Simulation summary

* bare Ir(111) slab, surface Ir atom (bonded to 9 Ir, and to N of the adsorbate; 0.1 Å above the adsorbate-free surface's top heavy atom) beside intact adsorbed HNEtMe, coverage 0.98 per nm²: r2SCAN+rVV10 shortest bond length Ir-Ir 2.73 Å, longest bond length Ir-Ir 2.75 Å, bond length Ir-N (to the adsorbate) 2.19 Å